Compound & Symmetry & Case & Theory & Remark & Result \\
\hline
hexagonal BaAu$_2$ & No. 191 & - & PBEsol & - & density of electronic states g(E) within roughly 0.2 eV on either side of the Fermi level 0.317 states/eV per atom; Voigt–Reuss–Hill shear modulus 18.41 GPa; Young's modulus (Voigt–Reuss–Hill average) 49.51 GPa; C$_{11}$ 102.9 GPa; C$_{12}$ 73.37 GPa; C$_{13}$ 34.68 GPa \\
rhombohedral GST124 (GeSb$_2$Te$_4$) & No. 166 & +4.5% (0001) biaxial strain, out-of-plane dimension fixed & PBEsol & - & density of electronic states g(E) within roughly 0.2 eV on either side of the Fermi level 0.393 states/eV per atom; mean biaxial stress (tension positive) 4.177 GPa \\
cubic MgCoIrSn & No. 216 & - & rSCAN & - & density of electronic states g(E) within roughly 0.2 eV on either side of the Fermi level 0.440 states/eV per atom; mean magnitude of the group velocity on the Fermi surface 5.929 10⁵ m/s; spin polarisation near the Fermi level -1.33 %; largest single-site spin moment (m$_{max}$) 1.335 μ_B \\
cubic Fe$_3$IrN & No. 221 & - & HSE06 & - & density of electronic states g(E) within roughly 0.2 eV on either side of the Fermi level 0.374 states/eV per atom; spin polarisation near the Fermi level -80.96 %; largest single-site spin moment (m$_{max}$) 3.014 μ_B \\
tetragonal CaPt$_2$GaPb & No. 129 & - & SOGGA & - & density of electronic states g(E) within roughly 0.2 eV on either side of the Fermi level 0.469 states/eV per atom \\
tetragonal V$_5$Pd & No. 123 & ε$_{biax}$ = +0.8% in the (001) plane & optB88-vdW & - & density of electronic states g(E) within roughly 0.2 eV on either side of the Fermi level 1.164 states/eV per atom \\
orthorhombic CrMnIrNi & No. 47 & - & r2SCAN & not the ground state; doubtful & density of electronic states g(E) within roughly 0.2 eV on either side of the Fermi level 0.933 states/eV per atom; mean magnitude of the group velocity on the Fermi surface 3.233 10⁵ m/s; Voigt–Reuss–Hill shear modulus 167.5 GPa; Young's modulus (Voigt–Reuss–Hill average) 424.4 GPa; VRH Poisson's ratio 0.267; polycrystalline longitudinal sound velocity 6.419 km s⁻¹ \\
Sc4Ru3Pd & Cmmm & - & TASK & - & density of electronic states g(E) within roughly 0.2 eV on either side of the Fermi level 0.442 states/eV per atom \\
Cr2NbWN4 & No. 156 & - & HSE06 & - & density of electronic states g(E) within roughly 0.2 eV on either side of the Fermi level 0.213 states/eV per atom \\
orthorhombic V$_5$Ir & No. 65 & P = 4 GPa & vdW-DF-C09 & - & density of electronic states g(E) within roughly 0.2 eV on either side of the Fermi level 0.769 states/eV per atom \\
tetragonal LaAu$_2$Li$_2$ & No. 139 & ε$_{biax}$ = -1.6% in the (001) plane & WC & - & density of electronic states g(E) within roughly 0.2 eV on either side of the Fermi level 0.487 states/eV per atom \\
monoclinic IrNiCu$_2$ & No. 12 & ε$_{biax}$ = +2% in the (100) plane & HSE06 & - & density of electronic states g(E) within roughly 0.2 eV on either side of the Fermi level 0.383 states/eV per atom; mean magnitude of the group velocity on the Fermi surface 5.470 10⁵ m/s; strain energy E$_s$ 13.36 meV per atom; mean biaxial stress (tension positive) 8.400 GPa \\